Simulation summary

When the gas-phase dissociative electron attachment e⁻ + C5Me5 → C10H14 (SMILES C=C1C(C)=C(C)C(C)=C1C) + H⁻ (parent molecule: pentamethylcyclopentadienyl radical) is calculated with CCSD(T)//ωB97X-D3(BJ) (remark: not checked against measurements), the thermochemical threshold Eth(0 K) is 1.35 eV.
We ran PBEsol on the clean Ti-terminated TiN(111) surface with an adsorbed Zn_5 cluster (prior to any reaction with the substrate) (remark: the same calculation in r2SCAN+rVV10 missed its lab check; includes a change of the slab's own moment; a larger cell may hold a lower, longer shape; the slab's magnetism may be an artefact) and found that its energy of the heaped or upright form less the flat-lying form is 1.09 eV.
We ran r2SCAN on a vanadium substitutional on Hf in m-HfO2 (total magnetization (μB): 2 for q = -1, 3 for q = -2) (remark: the host also self-traps holes; from an extrapolated curve; such barriers missed their lab check, and real ones can be far lower) and found that its Marcus-theory energy barrier to hole capture, initial charge -2 is 2.21 eV.
When interstitial C at the asymmetric 52.2° grain boundary (3 -4 0)/(2 -11 10) (Σ75) in CsCl-type NiAl (site ranked 14 of 108 from the most stable by a learned potential, 0.81 solute atoms per nm²) is calculated with RPBE (remark: not checked against measurements; may depend on the cell's size), the ΔE_seg relative to the lowest-energy bulk site in NiAl (negative values favor segregation) is -1.34 eV.
We ran ωB97X-D3(BJ) on the ligand redistribution MoOF4(g) + SiH2Cl2(g) → MoOClF3(g) + SiH2ClF(g) and found that its ΔS of reaction at 1 bar and 298 K is 16.2 J/(mol K) and its ΔZPE of reaction is 0.5 kJ mol⁻¹.
We ran r2SCAN on r2SCAN+rVV10 geometries on Nd in place of Al at the 180° domain wall on (11-20) in wurtzite AlN (the armchair inversion boundary, charge 0, one defect per 107 Å² of wall, wall moving held flat) (remark: not checked against measurements) and found that its domain-wall step barrier through the defect, easier direction is 1.875 eV, its Eb (wall step through the defect, harder direction) is 1.875 eV, its maximum cumulative energy rise as the domain wall passes the defect, easier direction is 2.247 eV, its overall migration barrier of the domain wall past the defect in the harder direction is 2.247 eV and its clean-wall barrier for an equal wall area is 2.048 eV.
We ran PBEsol on ZrTe (P-6m2, no. 187) (r2SCAN lattice parameters and atomic positions) (remark: its Fermi surface is small, so slight doping could change this greatly) and found that its ⟨vF⟩ is 3.08 ×10⁵ m/s.
When the gas-phase reaction ZnCl2 → ZnCl + Cl is calculated with PBE0-D3(BJ), the ΔrH(298 K) is 422.0 kJ mol⁻¹ and the reaction entropy ΔS at T = 298 K and p = 1 bar is 136 J/(mol K).
When splitting of CoH(PF2)(PF3)2* into CoH(PF3)2* + PF2* on the mixed aluminum/cobalt-terminated CoAl(110) surface is calculated with optB88-vdW//rev-vdW-DF2 (remark: this method puts whole depositions too far uphill; the program warned about an electronic state), the reaction energy E_rxn, non-interacting separate adsorbates is 0.08 eV.
We ran HSE06 at r2SCAN's lattice on a Ga monovacancy next to a Si substitutional on Ga (V(Ga)–Si(Ga)) in InGaZnO4 (P2/m, no. 10) (Ga and Zn ordered in rows, charge -2, C1 symmetry, local vibrational mode: the 3rd highest of 4, mostly of atoms other than the defect's Si) (remark: its lab check passed, but had no case like this) and found that its vibrational frequency in the harmonic approximation is 821 1/cm.
When CH2* decomposition into CH* and H* on iridium (111) precovered with 7.8 CH nm⁻² (in-plane cell area 1.03 nm²) is calculated with RPBE//rev-vdW-DF2 (remark: the clean surface's value is doubtful), the change in transition-state energy from the clean surface, with both energies relative to the gas is 0.59 eV.
We ran ωB97M(2)//PBE0-D3(BJ) on the gas-phase reaction Cu(nacnac)(SMe2) → Cu(nacnac) + Me2S (nacnac: N,N'-dimethyl-2,4-pentanediiminato) (remark: this method missed its lab check) and found that its ΔH_diss(298 K) of the bond is 103.3 kJ mol⁻¹.